Calculated properties

At the r2SCAN + SOC level, Cu3AsSe2S2 [Fmm2, no. 42] (remark: The undoped crystal's own electrons and holes change the coefficient by 10 μV/K or more up to 10²¹ per cm³ at 300 K, up to 10²¹ at 600 K and up to 10²¹ at 900 K, and the second set's often at heavier doping and lower temperature too. Those values hang on the overlap, and on giving electrons and holes the same relaxation time. r2SCAN can close a real gap) shows a ratio of c-axis electrical conductivity to relaxation time at 300 K without doping of 29 ×10¹⁸ per Ω m s, a ratio of c-axis electrical conductivity to relaxation time at 600 K without doping of 31 ×10¹⁸ per Ω m s and a ratio of c-axis electrical conductivity to relaxation time at 900 K without doping of 34 ×10¹⁸ per Ω m s.
According to DFT-r2SCAN, Rb3Lu(PO4)2 [P-3m1] (remark: has imaginary modes) has a highest LO frequency of the IR-active modes of 1162 cm⁻¹.
According to DFT-HSE06, BaAg2RuF8 (barium silver ruthenium fluoride) [P2/m, no. 10] has a high-frequency dielectric constant of 2.72, a refractive index of 1.65, a birefringence of 0.064, an electronic zero-frequency reflectivity R(0) of 0.060 and a clamped-ion polarisability of 16.4 Å³ per formula unit.
According to r2SCAN+U, MgScMoO4 (magnesium scandium molybdenum oxide) [Imma, no. 74] has a square root of the a-axis mean-square displacement of Mo at 298 K of 0.058 angstrom, a square root of the b-axis mean-square displacement of Mo at 298 K of 0.064 angstrom, a Mo c-axis RMS displacement at 298 K of 0.058 angstrom, a square root of the a-axis mean-square displacement of O at 298 K of 0.072 angstrom, a square root of the b-axis mean-square displacement of O at 298 K of 0.072 angstrom and an O c-axis RMS displacement at 298 K of 0.072 angstrom.
At the r2SCAN+U level, SrCr2O4 (strontium chromium oxide) [Pmmn, no. 59] (evaluated at temperature T = 300 K) shows a lattice thermal conductivity along the a axis within a single 100 nm grain of 13 W m-1 K-1, a b-axis κph within one 100 nm crystallite of 4.9 W m-1 K-1 and a c-axis lattice thermal conductivity of a single 100 nm grain of 13 W m-1 K-1.
According to DFT-r2SCAN, CsTa3O6(SeO3)2 [P-3m1] has a formation energy relative to the convex hull of 0.0 meV per atom, a cohesive energy per atom of 5.86 eV per atom, a ρ of 5.99 g/cm3 and a formation energy per atom including spin-orbit coupling of -2.317 eV per atom.
At the r2SCAN and r2SCAN+rVV10 level, InSbSe [Cm, no. 8] (remark: signs depend on the cell's orientation) shows an ionic Pockels tensor component r33^ion of -3.44 pm/V, an ionic Pockels tensor component r51^ion of -4.76 pm/V, an ionic Pockels tensor component r42^ion of -3.69 pm/V, an ionic Pockels tensor component r21^ion of -3.73 pm/V, an ionic Pockels tensor component r13^ion of -1.63 pm/V and an ionic Pockels tensor component r23^ion of -2.62 pm/V.
At the PBEsol on HSE06 bands + SOC level, holes in HfZr3O8 [I-42m] (remark: At their thermal speed the carriers would travel less than 0.5 nm between collisions, so transport in bands, which the calculation assumes, doesn't hold) shows a drift mobility along the a axis at 300 K of 3.9 cm²/Vs and a drift mobility along the c axis at 300 K of 5.1 cm²/Vs.